- pre-reactive complex for the protonolysis reaction MoO<sub>2</sub>F<sub>2</sub> + H<sub>2</sub>O<sub>2</sub> → MoO<sub>2</sub>(OOH)F + HF in the gas phase, singlet: PBE0-D3(BJ)//ωB97X-D3(BJ) (remark: not checked against measurements) enthalpy relative to the separated reactants at 298 K -42.5 kJ/mol
- reactant complex of the gas-phase ligand exchange MoH2(EtCp)2 + Zn(C2H5)2 → MoH(C2H5)(EtCp)2 + ZnH(C2H5), singlet: PW6B95-D3(BJ)//ωB97X-D3(BJ) (remark: not checked against measurements) enthalpy relative to the separated reactants at 298 K -55.7 kJ/mol
- reactant complex of the gas-phase abstraction Rh(EtCp)(cod) + OH → Rh(cyclo[C(CHCH3)CHCHCHCH])(cod) + H2O, doublet; cod: 1,5-cyclooctadiene: PW6B95-D3(BJ)//ωB97X-D3(BJ) (remark: not checked against measurements) enthalpy relative to the separated reactants at 298 K -69.7 kJ/mol
- post-reaction complex of the ligand exchange Hf(CH<sub>3</sub>)I<sub>3</sub> + Al(CH<sub>3</sub>)<sub>3</sub> → Hf(CH<sub>3</sub>)<sub>2</sub>I<sub>2</sub> + Al(CH<sub>3</sub>)<sub>2</sub>I in the gas phase, singlet: PW6B95-D3(BJ)//ωB97X-D3(BJ) (remark: not checked against measurements) enthalpy relative to the separated reactants at 298 K -69.2 kJ/mol